DFT results

Q: What does TASK give for oxygen vacancy near the a-SiO₂/a-InGaZnO₄ interface (model 2) (5.7 Å into the amorphous SiO2 from interface 1, at a site bonded to 2 Si) (remark: one site in one model; a metastable level in HSE06; the same calculation in HSE06 missed its lab check)?
A: The +2/+1 CTL referenced to the VBM of amorphous InGaZnO₄ is 2.47 eV.